Simulation summary

Compound  Symmetry  System  Functional  Remark  Result
SnCa3(0001) slab  P63/mmc  8.3 Å slab  GGA-PBEsol  -  density of states within about 0.2 eV of the Fermi energy 0.561 states/eV per atom
Zn6HfSc5(0 1 0) slab  Cmmm  20.9 Å slab  r²SCAN  -  density of states within about 0.2 eV of the Fermi energy 0.939 states/eV per atom
ZnW2Ti3  -  (110) slab, roughly 9 Å in thickness, outermost Ti sites occupied by Hf  HSE  -  density of states within about 0.2 eV of the Fermi energy 0.723 states/eV per atom
Hf2Zn  I4/mmm  (100) surface, 9.6 Å film  r²SCAN  -  density of states within about 0.2 eV of the Fermi energy 0.785 states/eV per atom
GaZr2Y  Cmcm  -  HISS  -  density of states within about 0.2 eV of the Fermi energy 0.753 states/eV per atom
ScY2Mg3(1 1 0) slab  P4/mmm  10.4 Å slab  r²SCAN  -  density of states within about 0.2 eV of the Fermi energy 1.376 states/eV per atom
Al5Ni3Pt2(1 0 1) slab  P4/mmm  5.8 Å slab  GGA-PBEsol  doubtful  density of states within about 0.2 eV of the Fermi energy 0.543 states/eV per atom
Al2GaMg2  P2/m  -  r²SCAN+D3(BJ)  -  density of states within about 0.2 eV of the Fermi energy 0.362 states/eV per atom
CaScHf2N4  Imma  (110) surface, 4.6 Å film  r²SCAN  -  density of states within about 0.2 eV of the Fermi energy 0.366 states/eV per atom
NiY2Ge6(0 1 0) slab  Amm2  4.0 Å slab  r²SCAN+SOC  -  density of states within about 0.2 eV of the Fermi energy 0.503 states/eV per atom
HfPt2Au  P4/mmm  (110) surface, 12.2 Å film  r²SCAN+SOC  -  density of states within about 0.2 eV of the Fermi energy 0.324 states/eV per atom
Ag6Pd2Mg(1 0 0) slab  C2/m  11.5 Å slab  r²SCAN  doubtful  density of states within about 0.2 eV of the Fermi energy 0.327 states/eV per atom
NiRhMg4(1 0 0) slab  I422  6.2 Å slab  r²SCAN  doubtful  density of states within about 0.2 eV of the Fermi energy 0.487 states/eV per atom
InLaMgSr(1 1 0) slab  F-43m  14.0 Å slab  HSE03  -  density of states within about 0.2 eV of the Fermi energy 0.560 states/eV per atom
Co2Fe(0 0 1) slab  C2/m  11.9 Å slab  GGA-PBEsol  -  density of states within about 0.2 eV of the Fermi energy 0.980 states/eV per atom; degree of spin polarisation around EF -68.90 %; largest local spin magnetic moment μ_spin 2.651 μB
Pd2Au2AgCu2  C2/m  -  GGA-PBEsol  -  density of states within about 0.2 eV of the Fermi energy 0.294 states/eV per atom; G_VRH 40.34 GPa; Young's modulus (Voigt–Reuss–Hill average) 112.2 GPa; ν_VRH 0.391; polycrystalline longitudinal sound velocity 4.070 km/s; polycrystalline transverse sound velocity 1.721 km/s
Rh2Mo(0 0 1) slab  Pnma  4.1 Å slab  HISS  -  density of states within about 0.2 eV of the Fermi energy 0.625 states/eV per atom
Cu5Co2  R-3m  -  DFT-LDA  -  density of states within about 0.2 eV of the Fermi energy 0.515 states/eV per atom; degree of spin polarisation around EF -37.18 %; largest local spin magnetic moment μ_spin 1.545 μB
PtCo2W  I-4m2  -  GGA-PBEsol  -  density of states within about 0.2 eV of the Fermi energy 0.998 states/eV per atom; mean magnitude of the group velocity on the Fermi surface 2.442 10⁵ m/s; degree of spin polarisation around EF -42.30 %; G_VRH 135.4 GPa; Young's modulus (Voigt–Reuss–Hill average) 352.7 GPa; C11 397.8 GPa
Pt2MnZr  -  (100) slab, roughly 8 Å in thickness, outermost Mn sites occupied by Ti  r²SCAN  -  density of states within about 0.2 eV of the Fermi energy 0.731 states/eV per atom; degree of spin polarisation around EF -17.13 %; largest local spin magnetic moment μ_spin 3.901 μB
Zr2SSeTe2  Pm  two-dimensional crystal, thickness of 4 layers  r²SCAN+rVV10+SOC  -  density of states within about 0.2 eV of the Fermi energy 0.141 states/eV per atom
Zn2PdMg4  -  (0001) slab, ca. 7 Å thick, in the ordered crystal's own setting, outermost Mg sites occupied by Li  BEEF-vdW  -  density of states within about 0.2 eV of the Fermi energy 0.451 states/eV per atom
CaNbB4  -  (11-20) film, about 8 Å thick, with Ba for the outermost Ca  optB88-vdW  -  density of states within about 0.2 eV of the Fermi energy 0.395 states/eV per atom
NiIrCr  P21/m  -  TM  -  density of states within about 0.2 eV of the Fermi energy 0.810 states/eV per atom
Ga2In2STe5  Cm  -  optPBE-vdW  -  density of states within about 0.2 eV of the Fermi energy 0.060 states/eV per atom
PdNb2(1 0 1) slab  I4/mcm  7.9 Å slab  AM05  -  density of states within about 0.2 eV of the Fermi energy 1.122 states/eV per atom
AlIn2Sc5(1 0 0) slab  I4/mmm  11.1 Å slab  r²SCAN+D3(BJ)-ATM  -  density of states within about 0.2 eV of the Fermi energy 1.258 states/eV per atom
Al2NiTa(1 1 0) slab  P4/mmm  4.0 Å slab  DFT-LDA  -  density of states within about 0.2 eV of the Fermi energy 0.532 states/eV per atom
Pd3Mg2Sb  P-3m1  -  r²SCAN+D3(BJ)  -  density of states within about 0.2 eV of the Fermi energy 0.332 states/eV per atom
Bi6AgPt(11-20) slab  R-3  7.0 Å slab  GGA-PBEsol  -  density of states within about 0.2 eV of the Fermi energy 0.400 states/eV per atom
Bi2TiHf3P2  P3m1  -  r²SCAN+SOC  -  density of states within about 0.2 eV of the Fermi energy 0.253 states/eV per atom
half-Heusler RhMnSb(1 1 0) slab  -  4.2 Å slab  vdW-DF2  -  density of states within about 0.2 eV of the Fermi energy 0.752 states/eV per atom; degree of spin polarisation around EF -38.65 %; largest local spin magnetic moment μ_spin 3.755 μB